Computed values

PBEsol on HSE06 geometries run on monoclinic zirconia (P2_1/c), Al_Zr–V_O center, charge 0, spin 1/2, on the O site with 3 Zr at a mean 2.09 Å, about C1 symmetry, nucleus: Zr with 6 O at 2.04 to 2.26 Å, with the most spin (remark: not checked against measurements) finished: ⁹¹Zr quadrupole coupling constant CQ = -51.5 MHz